Computed values

formula & case & method & remark & shortest Ta–Ta bond length [Å] & d$_{max}$(Ta–Ta) [Å] & d(Ta–Cl_ads) [Å] & d(Ta–Si_ads) [Å] \\
\hline
bare Ta(110) & surface Ta atom (bonded to 10 Ta, and to Cl and Si of the adsorbate; 0.1 Å above the adsorbate-free surface's top heavy atom) beside reacted Si2Cl6 (split into ClSi (on Ta), 5 × Cl (on Ta) and Si (on Ta)), coverage 0.81 per nm² & r²SCAN+rVV10 & other products may be lower & 2.80 & 3.35 & 2.59 & 2.77 \\